DFT results

Compound & Case & Functional & Remark & E_seg at the most stable segregation site, relative to a substitutional site in bulk Al3Sc (negative if bound) [eV] \\
\hline
W substituting for Sc at the Σ3 (112)[1-10] symmetric tilt grain boundary in L1_2 Al3Sc & 1 solute atom per 1.64 nm² & DFT (r2SCAN) & not checked against measurements & -1.23 \\